At the MACE-MPA-0 (machine-learned potential) level, Sr2TlTaO6 (strontium thallium tantalum oxide) (space group C2/m, No. 12) (remark: without LO-TO splitting) shows a maximum zone-center phonon frequency (no LO-TO splitting) of 725 1/cm.
At the PBEsol level, Ti3Pt intermetallic (space group Pm-3n, No. 223) (+2% (111) biaxial strain, out-of-plane dimension fixed) (remark: without LO-TO splitting) shows a maximum zone-center phonon frequency (no LO-TO splitting) of 296 1/cm.
According to MACE-MPA-0 (machine-learned potential), AlB2-type CrB2 (strained +1.5% in shear between [1-100] and [11-20]) (remark: without LO-TO splitting) has a maximum zone-center phonon frequency (no LO-TO splitting) of 929 1/cm.
According to PBEsol, Zn5MgS4Se2 (space group P3m1, No. 156) (+2% (0001) biaxial strain, out-of-plane dimension fixed) (remark: without LO-TO splitting) has a maximum zone-center phonon frequency (no LO-TO splitting) of 369 1/cm.